DFT results

[rev-vdW-DF2] Mg2Pt3Si (space group R-3m), on the lattice of Mg2Ni3Si: near-Fermi-level density of states (DOS, window half-width ≈ 0.2 eV) = 0.253 states/eV per atom
[LDA] CsGeO (space group I4/mmm): near-Fermi-level density of states (DOS, window half-width ≈ 0.2 eV) = 0.244 states/eV per atom